SCAN predicts that ordered Ge0.25Si0.75 (space group I-42d) (remark: doubtful) has an electron effective mass m* of 0.26 mₑ.